DFT results

| Crystal | Case | Theory | Remark | Result |
|---|---|---|---|---|
| Pca2_1 Hf0.5Zr0.5O2 (011) slab in vacuum (8 cation layers) | polarization along c, Hf and Zr on alternating planes, (1×2) surface cell of 75 Å² with 3 OH⁻ bound to the positive side and 3 H⁺ to the negative side | r2SCAN+rVV10 | not checked against measurements; it may have no barrier to the lower form; sensitive to the arrangement of H; only metastable; the k-mesh can miss a band edge | electron affinity (from the bulk band edge, polarization's positive face) 2.26 eV; electron affinity (from the bulk band edge, polarization's negative face) 2.18 eV |
| SiO2 (amorphous, 4.1 surface OH per nm²) | C atom (in a molecule with no bond to the surface; bonded to 4 C) of intact adsorbed dicobalt hexacarbonyl tert-butylacetylene, coverage 0.69 × 10¹⁴ cm⁻² | r2SCAN on r2SCAN+rVV10 geometries | one small patch, and a learned potential made the glass; the surface is metastable, as it has a lower form | Bader charge of C (ground state) 0.14 e; Bader charge of C (with the core hole, counting its charge) -1.00 e; adsorbate's gain of Bader electrons with the core hole (which overstates the charge transfer) 0.05 |
| Si-rich a-SiN:H with 13 at.% H (Si52N56H16 model) | reaction Si-N + HF → Si-F + H-N of one molecule with one Si-N bond, one site selected as typical, initial bond length 1.71 Å, attacked Si linked to 1 H and 3 N, leaving-group N to 3 Si at 115° and 118° to the bond being broken | r2SCAN+rVV10 | the glass is a bond-switching model; rough, as the saddle's unstable mode wasn't resolved; the attacked bond doesn't fully break | zero-point correction to the transition-state energy (relative to the free gas and the empty glass) 0.09 eV |
| CoCl2(10-14) | reaction Co(CH3CN)2* + 2 Cl* → Co vacancy + CoCl2(CH3CN)2(g) at a top Co atom (originally bonded to 5 Cl), 1.49 nm² cell | rev-vdW-DF2//r2SCAN+rVV10 | not checked against measurements | desorption energy of the etch product 1.66 eV |
| gas-phase dissociative ionization e⁻ + ZnF(acac) → Zn(acac) + F⁺ + 2 e⁻ | acac: acetylacetonato | r2SCAN-D4//ωB97X-D3(BJ) | not checked against measurements | thermochemical threshold energy at 0 K 22.78 eV |
| amorphous Ta2O5 with 4.7 OH per nm² | reaction [C2H5O]* + Hf(NMe2)4 → NMe2* + [C2H5O]Hf(NMe2)3 (Hf(NMe2)4 = tetrakis(dimethylamido)hafnium) at a full inhibitor layer of ethanol (bound by EtOH + OH* → C2H5O* + H2O; 4.7 per nm²), 1.27 nm² cell | r2SCAN+rVV10 | not checked against measurements; from a constrained structure, not a true saddle; one patch of a glass that a learned potential made; the products lie above the transition state; the slab has a lower form | transition-state energy (relative to the separated reactants) -0.49 eV |
| hydrogen interstitial (H_i) in amorphous In-Zn oxide with In:Zn = 1:1 | mean over O sites whose first shell is 2 In + 2 Zn | r2SCAN meta-GGA | a learned potential made the glass; not checked against measurements | energy relative to the average O site (charge +1) 0.04 eV |
| In-Ga-O in the amorphous phase (In:Ga at. ratio 1:1) | O atom (neighbours Ga at 1.87 Å (which has 3 O), Ga at 1.88 Å (4 O), In at 2.21 Å (6 O); 2.9 Å from the defect) at an O vacancy (charge +1; the missing O was bonded to 3 In and 1 Ga; nearest metals Ga at 1.8 Å, In at 2.3 Å, In at 2.6 Å, In at 2.7 Å and Ga at 3.6 Å) | LAK on r2SCAN geometries | a learned potential made the glass; this form is never the stable one in HSE06 | net s spin on the atom (in its PAW sphere) 0.007 electrons; net p spin on the atom (in its PAW sphere) 0.062 electrons |